tetragonal intermetallic YHf4Ru5(110) in #123, 4.6 Å film | r²SCAN | mean distance to the closest neighbouring atom: 2.629 Å | slab thickness between the outermost nuclei: 2.611 Å | shortest interatomic contact: 2.557 Å
monoclinic SbGaSe2Te in #6, 2D form, 2 layers | HSE06+D3 | mean distance to the closest neighbouring atom: 2.607 Å | thickness between the outermost atoms: 17.58 Å | mean layer spacing: 10.26 Å
tetragonal intermetallic AgCu7(100) in #139, 7.3 Å film | r²SCAN | mean distance to the closest neighbouring atom: 2.492 Å | slab thickness between the outermost nuclei: 5.946 Å | shortest interatomic contact: 2.452 Å
tetragonal manganese silver selenide MnAg3Se4(100) in #121, 11.7 Å film | r²SCAN | mean distance to the closest neighbouring atom: 2.438 Å | slab thickness between the outermost nuclei: 11.65 Å | shortest interatomic contact: 2.277 Å
aluminum boride AlB2, (10-11) surface slab, about 10 Å thick, with Mn for the outermost Al | GGA-PBEsol | mean distance to the closest neighbouring atom: 1.891 Å | thickness between the outermost atoms: 8.441 Å | nearest-neighbour separation between a substitutional atom and the host film: 2.196 Å
monoclinic BaSbAs(010) in #11, 4.3 Å film | r²SCAN | mean distance to the closest neighbouring atom: 2.839 Å | slab thickness between the outermost nuclei: 2.138 Å | shortest interatomic contact: 2.356 Å
orthorhombic zirconium cobalt silicide ZrCoSi(010) in #62, 5.7 Å film | r²SCAN | mean distance to the closest neighbouring atom: 2.414 Å | slab thickness between the outermost nuclei: 3.997 Å | shortest interatomic contact: 2.300 Å
B5P2AsSb2 in C2, (100) surface, 11.5 Å film | r²SCAN | mean distance to the closest neighbouring atom: 2.041 Å | slab thickness between the outermost nuclei: 11.25 Å | shortest interatomic contact: 1.864 Å
monoclinic intermetallic Fe2IrRh6(001) in #12, 6.4 Å film | r²SCAN | mean distance to the closest neighbouring atom: 2.625 Å | slab thickness between the outermost nuclei: 4.400 Å | shortest interatomic contact: 2.597 Å
trigonal MgCd2Se2Te(11-20) in #156, 8.7 Å film | HSE | mean distance to the closest neighbouring atom: 2.603 Å | slab thickness between the outermost nuclei: 7.553 Å | shortest interatomic contact: 2.506 Å
tetragonal In2BSb3(100) in #119, 4.2 Å film | r²SCAN | mean distance to the closest neighbouring atom: 2.526 Å | slab thickness between the outermost nuclei: 4.646 Å | shortest interatomic contact: 2.217 Å
Zr2InN in R-3m, (11-20) surface, 4.9 Å film | r²SCAN | mean distance to the closest neighbouring atom: 2.375 Å | slab thickness between the outermost nuclei: 3.375 Å | shortest interatomic contact: 2.095 Å
tetragonal magnesium silver gallium sulfide Mg2AgGaS4(100) in #121, 11.4 Å film | r²SCAN | mean distance to the closest neighbouring atom: 2.312 Å | slab thickness between the outermost nuclei: 11.67 Å | shortest interatomic contact: 2.189 Å
tetragonal intermetallic Mg2Sn5(100) in #127, 10.4 Å film | GGA-PBEsol | mean distance to the closest neighbouring atom: 3.042 Å | slab thickness between the outermost nuclei: 9.397 Å | shortest interatomic contact: 3.004 Å
Sr4YTe5 in I4/m, (110) surface, 14.5 Å film | r²SCAN | mean distance to the closest neighbouring atom: 3.181 Å | slab thickness between the outermost nuclei: 13.11 Å | shortest interatomic contact: 3.113 Å
tetragonal intermetallic TiRh5Zn2(100) in #139, 5.9 Å film | r²SCAN | mean distance to the closest neighbouring atom: 2.568 Å | slab thickness between the outermost nuclei: 4.308 Å | shortest interatomic contact: 2.528 Å
tetragonal cerium cobalt germanide CeCoGe(100) in #129, 4.1 Å film | GGA-PBEsol (remark: doubtful) | mean distance to the closest neighbouring atom: 2.176 Å | shortest interatomic contact: 2.092 Å
yttrium nickel boride Y2Ni6B, (111) surface slab, about 9 Å thick (on the ordered crystal's own axes), with La for the outermost Y | GGA-PBEsol | mean distance to the closest neighbouring atom: 2.154 Å | thickness between the outermost atoms: 7.652 Å | nearest-neighbour separation between a substitutional atom and the host film: 2.800 Å
KAuS3 in C2/c, (001) surface, 6.9 Å film | HSE | mean distance to the closest neighbouring atom: 2.346 Å | slab thickness between the outermost nuclei: 5.994 Å | shortest interatomic contact: 2.071 Å
Sc3Pt2Ga3, (10-10) film, about 12 Å thick (on the ordered crystal's own axes), with Ni for the outermost Pt | GGA-PBEsol | mean distance to the closest neighbouring atom: 2.644 Å | thickness between the outermost atoms: 10.32 Å | nearest-neighbour separation between a substitutional atom and the host film: 2.538 Å
tetragonal intermetallic NbWMo3(100) in #107, 7.9 Å film | r²SCAN | mean distance to the closest neighbouring atom: 2.648 Å | slab thickness between the outermost nuclei: 6.187 Å | shortest interatomic contact: 2.535 Å
rhombohedral intermetallic Ag3Al4(0001) in #166, 15.2 Å film | r²SCAN | mean distance to the closest neighbouring atom: 2.752 Å | slab thickness between the outermost nuclei: 13.17 Å | shortest interatomic contact: 2.727 Å
monoclinic barium silver fluoride BaAgF6(010) in #12, 7.7 Å film | r²SCAN | mean distance to the closest neighbouring atom: 2.071 Å | slab thickness between the outermost nuclei: 6.533 Å | shortest interatomic contact: 1.908 Å
rhombohedral intermetallic Ta2Mo5(0001) in #166, 19.3 Å film | r²SCAN | mean distance to the closest neighbouring atom: 2.667 Å | slab thickness between the outermost nuclei: 17.94 Å | shortest interatomic contact: 2.491 Å